First-principles data

| compound | system | method | remark | result |
|---|---|---|---|---|
| amorphous indium-gallium oxide (1:5 In:Ga) | Ga atom (bonded to 5 O at 1.87 to 2.20 Å), defect-free quenched configuration #8 | r2SCAN | such values missed their lab check; a learned potential made the glass | ⁷¹Ga quadrupole coupling C_Q (eQV_zz/h) -13.9 MHz; EFG asymmetry parameter η 0.35 |
| a-In–Ga–Zn–O with cation ratio In:Ga:Zn = 2:3:1 | Ga atom (neighbours O at 1.84, 1.84 and 1.85 Å; H at 1.62 Å; nearest metal Ga at 3.11 Å; 1.62 Å from the defect) at an O vacancy holding one H (charge +1; as H on metal; the missing O was bonded to 1 In and 2 Ga; nearest metals Ga at 1.8 Å, In at 2.2 Å, Ga at 2.5 Å, Ga at 3.4 Å and Ga at 3.8 Å) | HSE06 on r2SCAN geometries | such values missed their lab check; a learned potential made the glass | ⁷¹Ga quadrupole coupling C_Q (eQV_zz/h) 8.6 MHz; EFG asymmetry parameter η 0.50 |
| a-In–Ga–Zn–O with cation ratio In:Ga:Zn = 1:1:2 | Ga atom (bonded to 4 O; 2.80 Å from the defect) at interstitial H (charge -1; as a hydroxyl; nearest metals Ga at 2.3 Å, Zn at 2.5 Å, Ga at 2.5 Å, Ga at 2.8 Å and Zn at 3.0 Å) | r2SCAN | such values missed their lab check; a learned potential made the glass; metals trap two of the electrons, and in HSE06 such forms are almost never as stable as charge +1; includes a lasting rearrangement of the glass | ⁷¹Ga quadrupole coupling C_Q (eQV_zz/h) -13.2 MHz; EFG asymmetry parameter η 0.88 |
| am-Ga2O3 | Ga atom (bonded to 4 O; 3.66 Å from the defect) at an O vacancy (charge +2; the missing O was bonded to 3 Ga; nearest metals Ga at 2.2 Å, Ga at 2.5 Å, Ga at 2.5 Å, Ga at 3.0 Å and Ga at 3.6 Å) | r2SCAN | such values missed their lab check; a learned potential made the glass; the sign means little, as η is near 1 | ⁷¹Ga quadrupole coupling C_Q (eQV_zz/h) -15.9 MHz; EFG asymmetry parameter η 0.96 |
| amorphous Ga-Zn oxide (Ga:Zn = 2:1) | Ga atom (bonded to 4 O; 3.14 Å from the defect) at interstitial H (charge -1; as a hydroxyl; nearest metals Zn at 2.3 Å, Ga at 2.5 Å, Ga at 3.1 Å, Zn at 3.4 Å and Ga at 3.4 Å) | LAK on r2SCAN geometries | such values missed their lab check; a learned potential made the glass; metals trap two of the electrons | ⁷¹Ga quadrupole coupling C_Q (eQV_zz/h) -18.7 MHz |
| amorphous gallium-zinc oxide (1:2 Ga:Zn) | Ga atom (bonded to 4 O; 2.59 Å from the defect) at interstitial H (charge +1; as a hydroxyl; nearest metals Zn at 2.3 Å, Zn at 2.4 Å, Ga at 2.6 Å, Zn at 2.7 Å and Zn at 3.1 Å) | HSE06 on r2SCAN geometries | such values missed their lab check; a learned potential made the glass; includes a lasting rearrangement of the glass; the sign means little, as η is near 1 | ⁷¹Ga quadrupole coupling C_Q (eQV_zz/h) -18.8 MHz |
| a-In–Ga–Zn–O with cation ratio In:Ga:Zn = 2:1:1 | Ga atom (bonded to 4 O; 2.80 Å from the defect) at interstitial H (charge +1; as a hydroxyl; nearest metals Ga at 2.4 Å, Ga at 2.6 Å, Ga at 2.8 Å, In at 3.1 Å and Zn at 3.1 Å) | r2SCAN | such values missed their lab check; a learned potential made the glass | ⁷¹Ga quadrupole coupling C_Q (eQV_zz/h) 20.5 MHz; EFG asymmetry parameter η 0.14 |
| a-In–Ga–Zn–O with cation ratio In:Ga:Zn = 3:2:1 | Ga atom (bonded to 4 O and 1 H; to 4 O without the defect; 1.72 Å from the defect) at an O vacancy holding one H (charge +1; as H on metal; the missing O was bonded to 1 In, 1 Ga and 1 Zn; nearest metals Ga at 1.8 Å, Zn at 1.9 Å, In at 2.3 Å, Ga at 3.2 Å and Ga at 3.5 Å) | r2SCAN | such values missed their lab check; a learned potential made the glass | ⁷¹Ga quadrupole coupling C_Q (eQV_zz/h) 14.9 MHz; EFG asymmetry parameter η 0.17 |
| amorphous gallium-zinc oxide (1:1 Ga:Zn) | Ga atom (bonded to 5 O; 3.95 Å from the defect) at an O vacancy holding one H (charge +1; as H on metal; the missing O was bonded to 1 Ga and 3 Zn; nearest metals Zn at 2.0 Å, Zn at 2.0 Å, Ga at 2.1 Å, Zn at 2.1 Å and Ga at 3.2 Å) | r2SCAN | such values missed their lab check; a learned potential made the glass | ⁷¹Ga quadrupole coupling C_Q (eQV_zz/h) 11.4 MHz; EFG asymmetry parameter η 0.62 |
| a-In–Ga–Zn–O with cation ratio In:Ga:Zn = 1:4:1 | Ga atom (bonded to 5 O; to 4 O without the defect; 2.53 Å from the defect) at interstitial H (charge -1; as a hydroxyl; nearest metals Ga at 2.3 Å, Ga at 2.5 Å, Ga at 2.5 Å, Ga at 2.6 Å and Ga at 2.7 Å) | HSE06 on r2SCAN geometries | such values missed their lab check; a learned potential made the glass; it may ionize in a larger cell; metals trap two of the electrons, and in HSE06 such forms are almost never as stable as charge +1 | ⁷¹Ga quadrupole coupling C_Q (eQV_zz/h) -32.3 MHz |
| amorphous indium-gallium oxide (1:1 In:Ga) | Ga atom (bonded to 4 O; 3.19 Å from the defect) at interstitial H (charge -1; as a hydroxyl; nearest metals Ga at 2.6 Å, In at 2.6 Å, In at 2.6 Å, Ga at 3.1 Å and In at 3.2 Å) | r2SCAN | such values missed their lab check; a learned potential made the glass; it may ionize in a larger cell; metals trap two of the electrons, and in HSE06 such forms are almost never as stable as charge +1; includes a lasting rearrangement of the glass | ⁷¹Ga quadrupole coupling C_Q (eQV_zz/h) -20.5 MHz; EFG asymmetry parameter η 0.55 |
| amorphous indium-gallium oxide (1:2 In:Ga) | Ga atom (bonded to 4 O; 2.42 Å from the defect) at interstitial H (charge +1; as a hydroxyl; nearest metals Ga at 2.4 Å, Ga at 2.4 Å, Ga at 3.0 Å, Ga at 3.1 Å and In at 3.4 Å) | r2SCAN | such values missed their lab check; a learned potential made the glass | ⁷¹Ga quadrupole coupling C_Q (eQV_zz/h) 19.0 MHz; EFG asymmetry parameter η 0.26 |
| a-In–Ga–Zn–O with cation ratio In:Ga:Zn = 1:2:1 | Ga atom (bonded to 5 O; 3.93 Å from the defect) at an O vacancy (charge +2; the missing O was bonded to 2 In, 1 Ga and 1 Zn; nearest metals Ga at 2.1 Å, In at 2.3 Å, Zn at 2.6 Å, In at 3.1 Å and Zn at 3.3 Å) | r2SCAN | such values missed their lab check; a learned potential made the glass | ⁷¹Ga quadrupole coupling C_Q (eQV_zz/h) -27.7 MHz; EFG asymmetry parameter η 0.27 |
| amorphous Ga-Zn oxide (Ga:Zn = 5:1) | Ga atom (bonded to 4 O at 1.82 to 1.86 Å), defect-free, quenched sample 7 | r2SCAN | such values missed their lab check; a learned potential made the glass | ⁷¹Ga quadrupole coupling C_Q (eQV_zz/h) -9.5 MHz; EFG asymmetry parameter η 0.29 |
| low-density amorphous structure of InGaZnO4 at 5.24 grams per cubic centimetre | Ga atom (bonded to 4 O; 3.33 Å from the defect) at an O vacancy with one H 2.3 Å away (charge +1; as H on metal; the missing O was bonded to 1 In, 1 Ga and 1 Zn; the metals nearest to the vacant site are In at 2.1 Å, Zn at 2.4 Å, Ga at 3.3 Å, In at 3.5 Å and Zn at 3.7 Å) | LAK on r2SCAN geometries | such values missed their lab check; a learned potential made the glass; includes a lasting rearrangement of the glass | ⁷¹Ga quadrupole coupling C_Q (eQV_zz/h) 14.8 MHz |
| a-In–Ga–Zn–O with cation ratio In:Ga:Zn = 5:1:3 | Ga atom (bonded to 4 O; 3.75 Å from the defect) at interstitial H (charge -1; as a hydroxyl; nearest metals Zn at 2.6 Å, Zn at 2.6 Å, In at 2.6 Å, In at 2.6 Å and Ga at 2.7 Å) | HSE06 on r2SCAN geometries | such values missed their lab check; a learned potential made the glass; metals trap two of the electrons, and in HSE06 such forms are almost never as stable as charge +1; includes a lasting rearrangement of the glass | ⁷¹Ga quadrupole coupling C_Q (eQV_zz/h) 25.0 MHz |